First-principles data

## H-terminated Si₀.₅Ge₀.₅(100)-(2×1) (one H per dimer atom), F atom (bonded to Si of the surface) of reacted NF3 (split into F2N (on Ge) and F (on Si)), coverage 0.82 per nm²
PBEsol ΔSCF on r2SCAN+rVV10 geometries results
remark: not checked against measurements; one random arrangement of the alloy; other products may be lower
ΔBE(F 1s) vs. F bonded to N in NF₃(g): -4.54 eV

## amorphous Al₂O₃ surface with OH at an areal density of 7.2 nm⁻², F atom (in HF, which has no bond to the surface; bonded to H; donating an H bond to O) of reacted SF4 (split into F2OS (with O from the slab, with no bond to the surface), HF (with H from the slab, with no bond to the surface) and F (on Al)), coverage 0.90 per nm²
PBEsol ΔSCF on r2SCAN+rVV10 geometries results
remark: not checked against measurements; one small patch, and a learned potential made the glass; the surface is metastable, as it has a lower form; other products may be lower
core-level shift (CLS) of F 1s with respect to the mean over the distinct F atoms bound to S in the free SF₄ molecule: -3.30 eV

## dried amorphous SiO2, with strained, exposed Si and 1.4 free OH per nm², F atom (in F3Si; bonded to Si; one of 3 alike) of reacted SiF4 (split into F3Si (on O) and F (on Si)), coverage 0.69 per nm²
PBEsol ΔSCF on r2SCAN+rVV10 geometries results
remark: not checked against measurements; one small patch, and a learned potential made the glass; the surface is metastable, as it has a lower form; other products may be lower
ΔBE(F 1s) vs. F bonded to Si in SiF₄(g): -1.36 eV

## O(2×2)/Ru(0001) surface with hcp-site O at 1/4 ML coverage, F atom (bonded to B; one of 2 alike) of intact adsorbed BF3, coverage 0.99 per nm²
PBEsol ΔSCF on r2SCAN+rVV10 geometries results
remark: not checked against measurements
F 1s core-electron binding energy shift (ΔCEBE) relative to F bound to B in an isolated BF₃ molecule once the adsorbate-free substrate's work function is added: -4.25 eV

## bare NiSi (010) substrate (Pnma axes, b < a, c), F atom (in F3Si; bonded to Si; one of 3 alike) of reacted SiF4 (split into F3Si (on Si) and F (on Si)), coverage 0.89 per nm²
RPBE ΔSCF on r2SCAN+rVV10 geometries results
remark: not checked against measurements; the thin slab distorts; the surface is metastable, as it has a lower form; other products may be lower
F 1s core-electron binding energy shift (ΔCEBE) relative to F bound to Si in an isolated SiF₄ molecule once the adsorbate-free substrate's work function is added: -3.83 eV

## (0001) surface of β-Si₃N₄ with NH₂ and NH coverages of 6.0 and 6.0 nm⁻², F atom (bonded to N of the surface) of reacted ClF3 (split into ClF2 (with no bond to the surface) and F (on N)), coverage 0.67 per nm²
r2SCAN ΔSCF on r2SCAN+rVV10 geometries results
remark: not checked against measurements; other products may be lower; less sure, as electrons probably drifted into a level that the hole pulls down
core-level shift (CLS) of F 1s with respect to the mean over the distinct F atoms bound to Cl in the free ClF₃ molecule: -2.39 eV
final-state (screening) part of the F 1s shift (relative to F bonded to Cl in gaseous ClF3, the mean over its unlike such atoms): -1.73 eV

## clean NiAl(110) surface, F atom (bonded to 2 Al of the surface; one of 2 alike) of reacted F2 (split into 2 × F (on Al)), coverage 1.08 per nm²
r2SCAN ΔSCF on r2SCAN+rVV10 geometries results
remark: not checked against measurements; other products may be lower
F 1s binding energy plus the adsorbate-free surface's work function, minus the same level's binding energy for F bonded to F in gas-phase F₂: -6.97 eV
fluorine 1s binding energy shift excluding final-state relaxation (measured from F bonded to one neighbouring F in F₂ vapour, aligned to the vacuum level by adding the adsorbate-free work function): -2.52 eV
final-state relaxation contribution to the F 1s chemical shift referenced to F bonded to F in the free F₂ molecule with the pre-adsorption surface work function added: -4.45 eV

## clean (111) surface of iridium, F atom (bonded to Ir of the surface; one of 3 alike) of reacted ClF3 (split into Cl (on Ir) and 3 × F (on Ir)), coverage 0.98 per nm²
RPBE ΔSCF on r2SCAN+rVV10 geometries results
remark: not checked against measurements; other products may be lower
F 1s binding energy shift relative to the average over inequivalent F atoms bonded to Cl in gas-phase ClF₃, with the adsorbate-free surface's work function added: -5.73 eV